First-principles data

Si₂CGe in P6̄m2, at 2 GPa
functional: rev-vdW-DF2
atomic volume: 18.8 Å3/atom

Ti₂CoCu in P4/mmm, +6.75% shear strain between [100] and [001]
functional: PBEsol
mean nearest-neighbor separation: 2.492 Å
shortest Cu–X distance (X in the first shell): 2.602 Å
longest Cu bond length in the first coordination shell: 3.111 Å

Cu₃Al in Pmmn
functional: EAM (force field)
remark: doubtful: it relaxed to a cell whose proportions differ from the given one's by over 8%
atomic volume: 11.7 Å3/atom

Cu₃TaSe₃S in R3m, +1.5% biaxial strain in the (11-20) plane
functional: PET-OMAD-S (machine-learned potential)
atomic volume: 21.8 Å3/atom